{"formula": "substitutional Nb at the Mo site 4.6 Å below the Si-terminated (10-11) surface of hexagonal MoSi2", "xc": "rev-vdW-DF2", "height of the niobium atom over the uppermost atoms of the pristine surface [angstrom]": -4.54, "deviation of the niobium atom from the regular lattice position [angstrom]": 0.03, "minimum Nb–Si interatomic distance [angstrom]": 2.57, "minimum Nb–Mo interatomic distance [angstrom]": 3.16, "AIM atomic charge q_Nb [e]": 0.76, "largest atomic displacement in the host lattice [angstrom]": 0.05}